ωB97M-V//PBE0-D3(BJ) run on the gas-phase reaction SiH3(NsBu2) + HF → SiH3F + HNsBu2 (remark: not checked against measurements) finished: ΔH_298K for the reaction = -84.1 kJ/mol, Gibbs free energy of reaction at 298 K and 1 bar = -91 kJ/mol, Gibbs free energy of reaction at 500 K and 1 bar = -96 kJ/mol, Gibbs free energy of reaction at 700 K and 1 bar = -100 kJ/mol
r2SCAN-D4//PBE0-D3(BJ) run on gas-phase reaction Nb(NtBu)(NEt2)3 + H2O → Nb(NtBu)(NEt2)2(OH) + HNEt2 (remark: not checked against measurements) finished: ΔH_298K for the reaction = -53.8 kJ/mol
rev-vdW-DF2//PBE0-D3(BJ) run on gas-phase reaction Al(CH3)2Cl → Al(CH3)2 + Cl (remark: not checked against measurements) finished: ΔH_298K of reaction = 495.2 kJ/mol
r2SCAN+rVV10//PBE0-D3(BJ) run on gas-phase reaction AlCpI2 → AlI2 + Cp (remark: not checked against measurements) finished: ΔH_298K of reaction = 303.9 kJ/mol
CCSD(T)//PBE0-D3(BJ) run on gas-phase reaction As(NMe2)3 + HF → AsF(NMe2)2 + HNMe2 (remark: not checked against measurements) finished: ΔH_298K for the reaction = -40.1 kJ/mol
ωB97M-V//PBE0-D3(BJ) run on gas-phase reaction AlH2(MeCp) → AlH + MeCpH, MeCpH: 1-methylcyclopentadiene (remark: not checked against measurements) finished: ΔH_298K of reaction = 202.7 kJ/mol
r2SCAN-D4//PBE0-D3(BJ) run on gas-phase reaction Ni(CO)4 → Ni(CO)3 + CO (remark: the same calculation in ωB97M-V missed its lab check) finished: ΔH_298K of reaction = 137.7 kJ/mol
ωB97M-V//PBE0-D3(BJ) in PySCF run on gas-phase reaction Cu(NEtMe) → Cu(NHMe) + C2H4 (remark: not checked against measurements) finished: ΔH_298K for the reaction = 82.8 kJ/mol
ωB97M-V//PBE0-D3(BJ) run on gas-phase reaction Bi(NEtMe)3 → BiH(NEtMe)2 + MeN=CHMe (remark: not checked against measurements) finished: ΔH_298K for the reaction = 78.0 kJ/mol, Gibbs free energy of reaction at 298 K and 1 bar = 22 kJ/mol, Gibbs free energy of reaction at 500 K and 1 bar = -18 kJ/mol, Gibbs free energy of reaction at 700 K and 1 bar = -58 kJ/mol
ωB97M-V//PBE0-D3(BJ) in PySCF run on gas-phase reaction BH2OH → BH2O + H (remark: not checked against measurements) finished: ΔH_298K of reaction = 416.2 kJ/mol
ωB97M-V//PBE0-D3(BJ) run on gas-phase reaction SiH2Cl2 + NH3 → SiH2Cl(NH2) + HCl finished: ΔH_298K for the reaction = 26.6 kJ/mol, Gibbs free energy of reaction at 298 K and 1 bar = 26 kJ/mol, Gibbs free energy of reaction at 500 K and 1 bar = 25 kJ/mol, Gibbs free energy of reaction at 700 K and 1 bar = 24 kJ/mol
ωB97M-V//PBE0-D3(BJ) run on gas-phase reaction SiH3(NSi2H6) + NH3 → SiH3(NH2) + disilazane, NSi2H6: disilylamido (remark: not checked against measurements) finished: ΔH_298K for the reaction = 14.3 kJ/mol, Gibbs free energy of reaction at 298 K and 1 bar = 7 kJ/mol, Gibbs free energy of reaction at 500 K and 1 bar = 1 kJ/mol, Gibbs free energy of reaction at 700 K and 1 bar = -4 kJ/mol
r2SCAN+rVV10//PBE0-D3(BJ) run on gas-phase reaction CH3C(CH2)NC(CH3)NCCH2 → CH3C(NH)NCCH2 + CH2CCH2 (remark: not checked against measurements) finished: ΔH_298K of reaction = 143.3 kJ/mol
ωB97M-V//ωB97X-D3(BJ) run on gas-phase abstraction Co(tmeda)Cl2 + H → Co(tmeda)Cl + HCl, tmeda: tetramethylethylenediamine (remark: this method missed its lab check on transition metals' reaction enthalpies) finished: 298 K reaction enthalpy = -21.5 kJ/mol, ΔrG(100 °C, 1 bar) = -40.5 kJ/mol, ΔrG(200 °C, 1 bar) = -45.0 kJ/mol, ΔrG(300 °C, 1 bar) = -49.3 kJ/mol, ΔrG(400 °C, 1 bar) = -53.3 kJ/mol
CCSD(T)//PBE0-D3(BJ) run on gas-phase reaction Ca(OiPr)2 → Ca(OH)(OiPr) + propene (remark: not checked against measurements) finished: ΔH_298K for the reaction = 60.3 kJ/mol
ωB97M-V//ωB97X-D3(BJ) run on gas-phase reaction MoO2Br2 + SiH(OSiH3)3 → MoO2(Si(OSiH3)3)Br + HBr, second reactant: a molecular model of a hydride; surface modeled: silica (remark: not checked against measurements; a species has a lower, rearranged form) finished: 298 K reaction enthalpy = 117.0 kJ/mol, ΔrG(100 °C, 1 bar) = 122.5 kJ/mol, ΔrG(200 °C, 1 bar) = 124.7 kJ/mol, ΔrG(300 °C, 1 bar) = 126.9 kJ/mol, ΔrG(400 °C, 1 bar) = 129.1 kJ/mol
ωB97M(2)//PBE0-D3(BJ) run on gas-phase reaction SiH3OCH3 → SiH2OCH3 + H (remark: not checked against measurements) finished: ΔH_298K of reaction = 388.6 kJ/mol
rev-vdW-DF2//PBE0-D3(BJ) run on gas-phase reaction Al(CH2CHCH2)(N(CH3)2)2 → Al(CH2CHCH)(N(CH3)2) + HN(CH3)2 (remark: not checked against measurements) finished: ΔH_298K of reaction = 161.4 kJ/mol
ωB97M(2)//PBE0-D3(BJ) run on gas-phase reaction Mo(Me-amd)3 + H2 → MoH(Me-amd)2 + HMe-amd, Me-amd: N,N'-dimethylacetamidinato (remark: not checked against measurements) finished: ΔH_298K for the reaction = 144.1 kJ/mol
PW6B95-D3(BJ)//ωB97X-D3(BJ) run on formation of IrCl2 and HCl from IrCl3 and a free H atom via gas-phase abstraction (remark: the same calculation in ωB97M-V missed its lab check on transition metals' reaction enthalpies; strong spin-orbit coupling is left out) finished: 298 K reaction enthalpy = -184.7 kJ/mol
r2SCAN-D4//PBE0-D3(BJ) run on the gas-phase reaction ZnCl(OMe) → ZnHCl + HCHO (remark: not checked against measurements) finished: ΔH_298K for the reaction = 105.1 kJ/mol
PBE0-D3(BJ) run on gas-phase reaction In(iPr-amd) + H2O → In(OH) + HiPr-amd, iPr-amd: N,N'-diisopropylacetamidinato (remark: not checked against measurements) finished: ΔH_298K for the reaction = 19.1 kJ/mol, entropy of reaction at 298 K and 1 bar = 23 J/(mol K)
PBE0-D3(BJ)//ωB97X-D3(BJ) run on gas-phase oxygen atom transfer reaction WO3 + CO → WO2 + CO2 (remark: the same calculation in ωB97M-V missed its lab check on transition metals' reaction enthalpies; spin-contaminated) finished: 298 K reaction enthalpy = 23.4 kJ/mol
r2SCAN-D4//PBE0-D3(BJ) run on gas-phase reaction TiF4 + H2S → TiF3(SH) + HF (remark: not checked against measurements) finished: ΔH_298K for the reaction = 85.8 kJ/mol
ωB97M-V//PBE0-D3(BJ) run on gas-phase reaction TaCl3 → TaCl2 + Cl (remark: spin-contaminated; a ground state's spin is unsure) finished: ΔH_298K of reaction = 473.0 kJ/mol
ωB97M(2)//PBE0-D3(BJ) run on gas-phase reaction RuCp2 + NH3 → RuCp(NH2) + CpH (remark: not checked against measurements) finished: ΔH_298K for the reaction = 325.3 kJ/mol
r2SCAN-D4//PBE0-D3(BJ) run on gas-phase reaction B(OiPr)3 → B(OH)(OiPr)2 + propene (remark: not checked against measurements) finished: ΔH_298K for the reaction = 67.3 kJ/mol
CCSD(T)//PBE0-D3(BJ) run on gas-phase reaction SiF2(CH3)2 → SiF2CH3 + CH3 finished: ΔH_298K of reaction = 408.9 kJ/mol
ωB97M(2)//PBE0-D3(BJ) run on gas-phase reaction SiH3(NEt2) + H2O → SiH2(NEt2)(OH) + H2 finished: ΔH_298K for the reaction = -97.5 kJ/mol
RPBE//PBE0-D3(BJ) run on the gas-phase reaction WOI2 → WI2 + O (remark: not checked against measurements) finished: ΔH_298K of reaction = 743.3 kJ/mol
PBE0-D3(BJ)//ωB97X-D3(BJ) run on reaction SnCl4(g) + SiH4(g) → Sn(SiH3)Cl3(g) + HCl(g) (remark: not checked against measurements) finished: 298 K reaction enthalpy = 22.9 kJ/mol
optB88-vdW//PBE0-D3(BJ) run on gas-phase reaction Al(N(CH3)2)Cl2 → AlCl2 + N(CH3)2 (remark: not checked against measurements) finished: ΔH_298K of reaction = 361.8 kJ/mol